Crystal  Space group  System  Method  Energy per atom referenced to the P3m1-ordered phase with 33% unlike pairs [meV per atom]
LiGeBiSe3  P3m1  P3m1 order with 50% unlike pairs  GGA-PBEsol  -1.695